compound & case & theory & remark & log10 of the forward rate constant in s⁻¹ (200 °C, per site at unit coverages) & log10 of the forward rate constant in s⁻¹ (300 °C, per site at unit coverages) & log10 of the forward rate constant in s⁻¹ (400 °C, per site at unit coverages) & log10 of the backward rate constant in s⁻¹ (300 °C, per site at unit coverages) \\
\hline
Langmuir–Hinshelwood step HI* + Cl* → HCl* + I* on the (111) surface of Rh precovered with 6.0 Cl per nm² & A = 1.01 nm² & harmonic transition-state theory on rev-vdW-DF2 & this method missed its lab check on clean surfaces' barriers; the barrier may be too low, as DFT didn't follow the whole path; DFT didn't follow the whole path & 5.9 & 7.1 & 7.8 & 2.2 \\